| Crystal | Space group | Case | Functional | Remark | Result |
|---|---|---|---|---|---|
| Sn-substituted rutile TiO2 (1 Sn_Ti per 8-f.u. cell) | - | (001) film at 0% biaxial strain, space group C2/m, the ideal rutile cell's axes a ≤ b | r2SCAN+rVV10 | not checked against measurements | lattice constant a 4.610 Å; lattice constant b 4.610 Å; lattice constant c 2.983 Å; volume per formula unit 31.69 Å³; largest deviation of a cell angle from 90° 0.1 degrees |
| tetragonal Bi3PbIn4 | I4/mcm, #140 | - | DFT (r2SCAN) | without dispersion, so weakly bound layers or chains may lie too far apart | lattice constant a 8.473 Å; lattice constant c 13.286 Å |
| perovskite CaHfO3 | - | (111) film at +2% biaxial strain, space group P21/c, pseudocubic axes a ≤ b ≤ c | DFT-LDA | not checked against measurements | lattice constant a 3.951 Å; lattice constant b 3.951 Å; lattice constant c 3.982 Å; volume per formula unit 62.10 Å³; mean bond angle at the anions that join octahedra 145.5 degrees; largest deviation of a cell angle from 90° 1.9 degrees |
| Ca-substituted polar orthorhombic Hf0.5Zr0.5O2 with Ca on 3.12% of cation sites and 1.56% of the O sites vacant to compensate it | - | (001) film at +2% biaxial strain, one quasi-random Zr16Hf15CaO63 cell | DFT-LDA | not checked against measurements | lattice constant a 5.303 Å; lattice constant b 5.101 Å; lattice constant c 4.969 Å |
| Bi-substituted polar orthorhombic ZrO2 with Bi on 12.5% of cation sites and 3.12% of the O sites vacant to compensate it | - | stress-free, one quasi-random Zr28Bi4O62 cell | DFT (PBEsol) | not checked against measurements | lattice constant a 5.332 Å; lattice constant b 5.104 Å; lattice constant c 5.127 Å |
| zinc blende Al0.75Sc0.25N with Zn on 18.8% of the cation sites and compensating vacancies on 6.25% of the N sites | - | stress-free, one quasi-random Al27Sc12Zn9N45 cell | r2SCAN+rVV10 | not checked against measurements | lattice constant a 4.536 Å |
| rock salt GaN with Yb on 25% of the cation sites | - | stress-free, one quasi-random Ga36Yb12N48 cell | r2SCAN+rVV10 | not checked against measurements | lattice constant a 4.406 Å |
| O-deficient orthorhombic Pca2_1 ZrO2 with uncompensated vacancies on 1.56% of the O sites | - | (111) film at -2% biaxial strain, Zr32O63 cell | r2SCAN+rVV10 | not checked against measurements | lattice constant a 5.220 Å; lattice constant b 5.025 Å; lattice constant c 5.041 Å |
| SrTiO3 (perovskite, 4 f.u. cell, 1 Ba in place of Sr) | - | (001) film at -3% biaxial strain, space group Cmm2, pseudocubic axes a ≤ b | DFT (PBEsol) | not checked against measurements; for one orientation of the dopants | lattice constant a 3.800 Å; lattice constant b 3.800 Å; lattice constant c 4.076 Å; volume per formula unit 58.86 Å³; mean bond angle at the anions that join octahedra 169.6 degrees |
| polar orthorhombic ZrO2 (space group Pca2_1) with compensating V_O on 3.12% of O sites and Sr on 6.25% of cation sites, the dopants filling adjacent cation planes normal to the b axis in turn | - | stress-free, Zr30Sr2O62 cell | hybrid DFT (HSE06) | not checked against measurements | lattice constant a 5.294 Å; lattice constant b 5.067 Å; lattice constant c 5.131 Å |
| calcium and silicon co-doped AlN, hexagonal BN-like polymorph with planarity enforced, 8.33% and 8.33% of cation sites respectively | - | stress-free, one quasi-random Al40Ca4Si4N48 cell | DFT (r2SCAN) | not checked against measurements | lattice constant a 3.344 Å; lattice constant c 4.187 Å |
| sphalerite-structure Al0.83Sc0.17N:Gd (4.17 at.% of cations) | - | stress-free, one quasi-random Al38Sc8Gd2N48 cell | r2SCAN+rVV10 | not checked against measurements | lattice constant a 4.487 Å |
| rs-AlN with 33.3 cation% Y | - | stress-free, one quasi-random Al32Y16N48 cell | r2SCAN+rVV10 | not checked against measurements | lattice constant a 4.457 Å |
| Sc/Cl co-substituted anatase TiO2 with 1 Sc on the Ti sublattice and 1 Cl on the O sublattice per 8 f.u. | - | lowest arrangement found, stress-free, space group Cm, the ideal anatase cell's axes a ≤ b | DFT-LDA | not checked against measurements; functionals give different space groups | lattice constant a 3.774 Å; lattice constant b 3.853 Å; lattice constant c 9.575 Å; volume per formula unit 34.81 Å³; largest deviation of a cell angle from 90° 0.8 degrees |
| wurtzite ZnO with Ge on 4.17% of the cation sites and compensating vacancies on 4.17% of the cation sites | - | stress-free, one quasi-random Zn44Ge2O48 cell | DFT-LDA | not checked against measurements | lattice constant a 3.188 Å; lattice constant c 5.144 Å |
| rock-salt MgO with 4 Be for Mg in 16 formula units | - | one quasi-random cell, (001) film at +1% biaxial strain, space group P1, pseudocubic axes a ≤ b | DFT-LDA | not checked against measurements | lattice constant a 4.155 Å; lattice constant b 4.157 Å; lattice constant c 4.116 Å; volume per formula unit 17.75 Å³; largest deviation of a cell angle from 90° 1.4 degrees |
| wurtzite AlN with 25% Mg and 12.5% Ta on the cation sublattice | - | (0001) film at -2% biaxial strain, one quasi-random Al30Mg12Ta6N48 cell | DFT (PBEsol) | not checked against measurements | lattice constant a 3.162 Å; lattice constant c 5.149 Å |
| random zinc-blende CdTe0.833Se0.167 alloy | - | - | DFT (r2SCAN) | - | lattice constant a 6.485 Å; mean Cd-Se bond length 2.687 Å; mean Cd-Te bond length 2.834 Å |
| anatase TiO2 with 1 Zn for Ti and 2 interstitial H in 8 formula units | - | lowest arrangement found, stress-free, space group P1, the ideal anatase cell's axes a ≤ b | DFT (PBEsol) | not checked against measurements | lattice constant a 3.755 Å; lattice constant b 3.756 Å; lattice constant c 9.721 Å; volume per formula unit 34.28 Å³; largest deviation of a cell angle from 90° 0.4 degrees |
| zinc blende AlN with Zn on 12.5% of the cation sites and Zr on 12.5% of the cation sites | - | stress-free, one quasi-random Al36Zn6Zr6N48 cell | r2SCAN+rVV10 | not checked against measurements | lattice constant a 4.468 Å |
| La-doped polar orthorhombic (Pca2_1) ZrO2 with La on 6.25% of cation sites, compensating vacancies on 1.56% and uncompensated vacancies on 3.12% of the O sites | - | stress-free, one quasi-random Zr30La2O61 cell | r2SCAN+rVV10 | not checked against measurements | lattice constant a 5.286 Å; lattice constant b 5.086 Å; lattice constant c 5.116 Å |
| zirconium-doped rocksalt AlN, dopant site fraction 6.25%, compensating cation-vacancy site fraction 2.08% | - | stress-free, one quasi-random Al44Zr3N48 cell | r2SCAN+rVV10 | not checked against measurements | lattice constant a 4.087 Å |
| wurtzite-type AlN doped with silicon on 2.08% of the cation sites and carbon on 2.08% of the anion sites | - | stress-free, one quasi-random Al47SiCN47 cell | DFT-LDA | not checked against measurements | lattice constant a 3.088 Å; lattice constant c 4.945 Å |
| wurtzite GaN with Sc on 8.33% of the cation sites | - | (0001) film at 0% biaxial strain, one quasi-random Ga44Sc4N48 cell | DFT (PBEsol) | not checked against measurements | lattice constant a 3.210 Å; lattice constant c 5.197 Å |